First-principles data

Formula & Space group & System & Method & Result \\
\hline
orthorhombic Hf$_2$CrN$_3$ & Immm, orthorhombic & - & OFR2 & magnetic moment per atom 0.4 Bohr magnetons per atom \\
rhombohedral ordered Sn$_{0.4}$Ge$_{0.2}$Si$_{0.4}$ & R$\bar{3}$m, rhombohedral & (0001) in-plane biaxial strain of +0.8% & PET-MAD-S 1.6 (machine-learned potential) & min. optical phonon freq. at Γ (imag. as negative) 32.45 cm⁻¹ \\